Calculations on Sr4Ni4Sn2Si5Ge in Cm with HSEsol (remark: doubtful: it includes the strain energy of another functional's geometry) yield a formation energy referenced to the Cm phases of Sr2Ni2SnSi3 and Sr2Ni2SnGe3 of -3.410 meV per atom.